First-principles data

formula; space group; system; method; remark; result
IL-type (ilmenite) KNbO₃; -; stress-free; LDA; "not checked against measurements; the ilmenite-type cell's phonons weren't tested"; E − E_perovskite 269.9 meV per formula unit
MgO; Fm-3m; Ga on Mg's site, charge +1, no free-carrier scattering, 1e20 defects/cm³; HSE06 (partly with r2SCAN force constants) + T-matrix and Boltzmann transport; "the same calculation in r2SCAN missed its lab check on dopants that give free carriers; the defect's scattering is probably a little low"; "defect contribution to the mean phonon scattering rate at 2 THz 0.37 ns⁻¹; defect contribution to the mean phonon scattering rate at 3 THz 2.5 ns⁻¹; defect contribution to the mean phonon scattering rate at 4 THz 14 ns⁻¹; defect contribution to the mean phonon scattering rate at 6 THz 170 ns⁻¹; defect contribution to the mean phonon scattering rate at 8 THz 62 ns⁻¹; defect contribution to the mean phonon scattering rate at 12 THz 76 ns⁻¹"
SiI₂CH₃(ads) → CH₃(ads) + SiI₂(ads) on Mo(110); -; -; harmonic transition-state theory on r2SCAN+rVV10//rev-vdW-DF2; "the same calculation in rev-vdW-DF2 missed its lab check on barriers; a reactant or product has no intact minimum; further bonds break past the saddle"; "log10(k_f/s⁻¹) at 200 °C 1.8; log10(k_f/s⁻¹) at 300 °C 3.6; log10(k_f/s⁻¹) at 400 °C 4.9"
amorphous In-Ga-Zn-O (In:Ga:Zn = 5:1:6); -; "H atom (of a hydroxyl; nearest O at 0.970 and 2.22 Å; its O has Zn at 2.05 Å (which has 4 O), In at 2.37 Å (5 O), In at 2.41 Å (6 O)) at interstitial H (charge -1; as a hydroxyl; nearest metals Zn at 2.4 Å, Zn at 2.5 Å, In at 2.6 Å, In at 2.6 Å and In at 3.1 Å)"; HSE06 on r2SCAN geometries; "such values missed their lab check, which had only other elements; a learned potential made the glass; it may ionize in a larger cell; metals trap two of the electrons, and in HSE06 such forms are almost never as stable as charge +1; includes a lasting rearrangement of the glass"; "C_Q (e²qQ/h) of ²H 0.293 MHz; asymmetry parameter of the nuclear quadrupole interaction 0.04"
the aqueous half-reaction [CrO3F2]²⁻ + H2O + 3 H⁺ + 3 e⁻ ⇌ [CrF2(OH)3(H2O)]²⁻; -; -; ωB97M-V/SMD//B3LYP-D4 with no outer waters; "this method missed its lab check; the method's mean absolute error on like measurements is 0.49 V"; standard redox potential (vs. SHE) 1.43 V
vapor-phase Mn(O₂CH) splitting into one manganese atom and O₂CH; -; -; B2GP-PLYP-D3(BJ)//ωB97X-D3(BJ); not checked against measurements; BDE(0 K) 3.87 eV
bare Ru(0001) slab; -; "reaction Hf(NMe2)4 → C8H23HfN4* + H* (by C-H scission; Hf(NMe2)4 = tetrakis(dimethylamido)hafnium) at a full inhibitor layer of 1,3-dimethylimidazol-2-ylidene (bound by IMe → C5H7N2* + ½ H2; 3.8 per nm²), 1.57 nm² cell, gas at 10 Pa"; transition-state theory on optB88-vdW//r2SCAN+rVV10; "not checked against measurements; a higher saddle may lie on the way; with estimated vibrations"; "Arrhenius activation energy referenced to the adsorbed state at 250 °C 2.85 eV; decadic logarithm of the rate coefficient in s⁻¹ for reaction out of the adsorbed state at 250 °C -18.9; log10 of the reaction probability per impingement at T = 250 °C -30.7"
HfO2; Pca21; Si migration by the interstitial mechanism, path: the lowest for long-range travel along one line, charge +4; PBEsol; "a rival form or path lies close; not checked against measurements"; "lowest principal component of the activation elastic dipole tensor, transition state minus the orientation average of the ground state (positive if the crystal expands) -16.5 eV; second-largest eigenvalue of the migration dipole tensor P_sad − ⟨P_gs⟩, ground state averaged over its orientations, positive sign for dilation -3.7 eV; maximum eigenvalue of the elastic dipole difference P_saddle − ⟨P_gs⟩, with ⟨ ⟩ the average over orientations (positive = expansive) 11.2 eV"